BaPtSi₃ in I4mm, neutral vacant Pt site, 25 atoms per supercell
functional: r2SCAN+rVV10
D(E) averaged from about 0.4 eV below to about 0.4 eV above EF: 0.309 states/eV per atom

LiAgUF₈ in I4̄m2
functional: HSE06 hybrid DFT
ρ: 4.944 g/cm3
average nearest-neighbor distance ⟨dNN⟩: 2.173 Å
unit cell dimension a: 5.668 Å
unit cell dimension c: 10.56 Å
average distance d_avg from Ag to the 8 nearest atoms: 2.499 Å
average distance d_avg from Li to the 8 nearest atoms: 2.436 Å

(0 0 1) TiNb₂ surface in Cmcm, 4.7-Å-thick slab
functional: SevenNet-0 (machine-learned potential)
γ_surf: 1.93 J m-2

W₂MoS₄Te₂ in Cm
functional: DFT-LDA
remark: doubtful: it includes the strain energy of another functional's geometry
E_form: -0.80 eV atom⁻¹